lanthanum gold antimonide (LaAu3Sb2) [P-1] was studied in DFT (r2SCAN), where its shortest Au–Sb distance equals 2.73 Å and its shortest La–Au distance equals 3.22 Å. barium iron fluoride (BaFe2F7) [P21/c] was studied in r²SCAN+U, where its Ba 5p electron count per atom (filled states) equals 6.0, its centroid of the occupied Ba 5p PDOS (E_VBM = 0) equals -12.09 eV, its Fe 3d electron count per atom (filled states) equals 5.8, its centroid of the occupied Fe 3d PDOS (E_VBM = 0) equals -5.48 eV, its F 2p electron count per atom (filled states) equals 5.7 and its centroid of the occupied F 2p PDOS (E_VBM = 0) equals -5.18 eV.